DFT results

Formula, Symmetry, Functional, Remark, Formation energy [eV/atom]
NiRu4Al5, P3m1, PET-OMat-S (machine-learned potential), -, -0.21
rhombohedral Mo1 O3 Zn1, "R3c, No. 161", r2SCAN meta-GGA, -, -1.75
tetragonal Ga1 Pd2 Pt1, "P4/mmm, No. 123", DFT-LDA, -, -0.47
trigonal Pt4 S4 Se6 Zr1, "P3m1, No. 156", HSE06+D3(BJ), doubtful: it includes the strain energy of another functional's geometry, -0.70